First-principles data

PBEsol + Landauer transport gives C solutes at the symmetric Σ3 (111)[11̄0] tilt boundary in bcc Mo (interstitial site, solute coverage 2.91 atoms/nm²) (remark: the same calculation in r2SCAN missed its lab check on pure metals' clean boundaries; may not be converged) a change in specific resistance relative to the clean grain boundary of 0.054 fΩ m², an area-specific resistance of 0.827 fΩ m², an average electron reflection coefficient of 50.9 % and a Landauer conductance per unit area of 0.6153 ×10¹⁵ S/m².
PBEsol + Landauer transport gives Co at the Σ5 (210)[001] symmetric tilt grain boundary in fcc Cu (substituting for Cu, 1.17 solute atoms per nm²) (remark: the same calculation in r2SCAN missed its lab check on pure metals' clean boundaries; the solute hardly binds there; the solute's site lies off the boundary plane; the functionals differ widely on the added resistance; what a magnetic solute adds depends strongly on the functional; may not be converged) a change in specific resistance relative to the clean grain boundary of 0.115 fΩ m², an area-specific resistance of 0.255 fΩ m², an average electron reflection coefficient of 22.8 % and a Landauer conductance per unit area of 0.8950 ×10¹⁵ S/m².
LAK + Landauer transport gives C at the Σ7(321)[1̄11] symmetric tilt GB in fcc Ir (interstitial site, solute coverage 3.62 atoms/nm²) (remark: the same calculation in r2SCAN missed its lab check on pure metals' clean boundaries; the functionals differ widely on the added resistance; may not be converged) a change in specific resistance relative to the clean grain boundary of -0.107 fΩ m², an area-specific resistance of 0.709 fΩ m², an average electron reflection coefficient of 58.3 % and a Landauer conductance per unit area of 0.8226 ×10¹⁵ S/m².
r2SCAN + Landauer transport predicts that Co on the Al site at the Σ3 (111)[11̄0] symmetric tilt grain boundary of CsCl-type NiAl (7.04 solutes per nm² of boundary) (remark: this method missed its lab check on pure metals' clean boundaries; the functionals differ widely on the added resistance; what a magnetic solute adds depends strongly on the functional; may not be converged) has a change in specific resistance relative to the clean grain boundary of 0.4 fΩ m², an area-specific resistance of 1.10 fΩ m², an average electron reflection coefficient of 54.3 % and a Landauer conductance per unit area of 0.4939 ×10¹⁵ S/m².
PBEsol + Landauer transport predicts that Cu substituting for Al at the Σ3 (111)[1-10] symmetric tilt grain boundary in CsCl-type RuAl (1.62 solute atoms per nm²) (remark: the same calculation in r2SCAN missed its lab check on pure metals' clean boundaries; may not be converged) has a change in specific resistance relative to the clean grain boundary of -0.14 fΩ m², an area-specific resistance of 1.36 fΩ m², an average electron reflection coefficient of 65.3 % and a Landauer conductance per unit area of 0.4807 ×10¹⁵ S/m².
LAK + Landauer transport gives Sn at the Σ5 [001] symmetric tilt grain boundary with (210) boundary plane in fcc Rh (replacing Rh, 6.19 solute atoms per nm²) (remark: the same calculation in r2SCAN missed its lab check on pure metals' clean boundaries; may not be converged) a change in specific resistance relative to the clean grain boundary of 0.336 fΩ m², an area-specific resistance of 0.637 fΩ m², an average electron reflection coefficient of 60.2 % and a Landauer conductance per unit area of 0.9449 ×10¹⁵ S/m².
r2SCAN + Landauer transport predicts that the (112) symmetric tilt grain boundary about the [11̄0] axis in θ-CuAl₂, with Cl replacing Cu (1.21 solutes per nm² of boundary) (remark: this method missed its lab check on pure metals' clean boundaries; may include another fault beside the boundary; a lower structure may exist; may not be converged) has a change in specific resistance relative to the clean grain boundary of 0.207 fΩ m², an area-specific resistance of 0.795 fΩ m², an average electron reflection coefficient of 44.1 % and a Landauer conductance per unit area of 0.5556 ×10¹⁵ S/m².
PBEsol + Landauer transport gives H at the (11-22)[1-100] symmetric tilt grain boundary in hcp Ru (interstitial, 4.23 solute atoms per nm²) (remark: the same calculation in r2SCAN missed its lab check on pure metals' clean boundaries; may not be converged) a change in specific resistance relative to the clean grain boundary of 0.005 fΩ m², an area-specific resistance of 0.399 fΩ m², an average electron reflection coefficient of 40.0 % and a Landauer conductance per unit area of 1.003 ×10¹⁵ S/m².
LAK + Landauer transport predicts that W substituting for Co at the Σ11 (113)[1-10] symmetric tilt grain boundary in fluorite CoSi2 (2.13 solute atoms per nm²) (remark: the same calculation in r2SCAN missed its lab check on pure metals' clean boundaries; may not be converged) has a change in specific resistance relative to the clean grain boundary of -0.14 fΩ m², an area-specific resistance of 1.93 fΩ m², an average electron reflection coefficient of 60.5 % and a Landauer conductance per unit area of 0.3143 ×10¹⁵ S/m².